Computed values

At the LDA level, neutral Hg_i in CdHg4S5 in I-4m2, no. 119 (30-atom simulation cell) shows a calculated energy gap between occupied and unoccupied states of 0.000 eV.

According to PBE, Sb substituting for Ge in GeSi7 in P-42m (under -2.25% of biaxial strain in the (001) plane, 1 in 4) has a calculated energy gap between occupied and unoccupied states of 0.000 eV.

According to HSE06, Fe_Ti in strontium titanium trioxide (SrTiO3) in P4mm, no. 99 (-0.8% equibiaxial strain parallel to (001), Fe doping level 12.5%) has a calculated energy gap between occupied and unoccupied states of 0.000 eV, a total spin moment m_s of the cell of 2 μ_B and a largest on-site spin moment of 1.707 μ_B.

According to optB86b-vdW, Sb_S (site 5 of 5) in Sn4S5Se3 in P1, no. 1 (site fraction 1/10) has a calculated energy gap between occupied and unoccupied states of 0.000 eV.

At the r2SCAN+D4 level, neutral V_Se (site 3 of 4) in Bi3TeSe2 in P3m1, no. 156 (36-atom simulation cell) shows a calculated energy gap between occupied and unoccupied states of 0.194 eV.

According to PBE, Nb substituting for Ta in a sheet of TaIrTe4 (25% Nb) has a calculated energy gap between occupied and unoccupied states of 0.000 eV.

According to PBE, AgBiAsI in R3m, no. 160 (remark: doubtful) has a calculated energy gap between occupied and unoccupied states of 0.186 eV.

According to PBE, neutral V_F in matlockite (PbFCl) (24-atom simulation cell) (remark: doubtful) has a calculated energy gap between occupied and unoccupied states of 0.255 eV.

At the r2SCAN+rVV10 level, a neutral H interstitial in 4H-Ge in P63/mmc (72-atom cell) shows a calculated energy gap between occupied and unoccupied states of 0.000 eV.

According to PBE, neutral As_Al (site 2 of 2) in In2Al2BAs5 in P1, no. 1 (30-atom simulation cell) has a calculated energy gap between occupied and unoccupied states of 0.094 eV.

According to AM05, cubic antiperovskite Sr3SnO has a calculated energy gap between occupied and unoccupied states of 0.000 eV.

According to PBE, neutral V_Co in CoC2N2S2 in C2/m, no. 12 (28-atom simulation cell) has a calculated energy gap between occupied and unoccupied states of 0.000 eV.

At the PBEsol level, neutral H_i in TaNbP2 in Cm, no. 8 (24-atom simulation cell) shows a calculated energy gap between occupied and unoccupied states of 0.000 eV.

According to LDA, As_Ge (next to 4 Si) in SiGe in P-3m1, no. 164 (site fraction 1/16) has a calculated energy gap between occupied and unoccupied states of 0.000 eV.

At the PBE0 level, C_N (site 5 of 6) in GaAlN2 in P3m1, no. 156 (16.7% C substitution) shows a calculated energy gap between occupied and unoccupied states of 0.000 eV.

According to HSE06@PBE, GeSb2S4 in R3m, no. 160 (remark: doubtful: the step to a band edge, which was taken from another method's bands, may not hold here) has a calculated energy gap between occupied and unoccupied states of 0.113 eV.

According to GFN1-xTB (tight binding), B_C in carbon (C) in Fmmm, no. 69 (site fraction 1/64) has a calculated energy gap between occupied and unoccupied states of 0.000 eV.

At the SCAN level, Te_Sb (site 3 of 6) in Ga2AlSb3 in Cm, no. 8 (8.33% Te substitution) shows a calculated energy gap between occupied and unoccupied states of 0.000 eV.

At the vdW-DF-cx level, In substituting for Si in SiGe7 in P3m1 (1 in 4) shows a calculated energy gap between occupied and unoccupied states of 0.000 eV.

At the LDA level, Si_P (site 3 of 4) in TaNb2AsP2 in Cm, no. 8 (site fraction 1/12) shows a calculated energy gap between occupied and unoccupied states of 0.000 eV.

At the PBE+D3(BJ) level, neutral V_Mo (site 1 of 3) in WMo3S4Se4 in P3m1, no. 156 (36-atom simulation cell) shows a calculated energy gap between occupied and unoccupied states of 0.000 eV.

At the LDA level, MgCd2ZnO4 in P3m1, no. 156 shows a calculated energy gap between occupied and unoccupied states of 0.036 eV.

At the SCAN level, In2Ga2AlSb5 in C2, no. 5 shows a calculated energy gap between occupied and unoccupied states of 0.000 eV.

According to PW91, Ge_Al (site 1 of 2) in InAl4Sb5 in Imm2, no. 44 (25% Ge substitution) has a calculated energy gap between occupied and unoccupied states of 0.000 eV.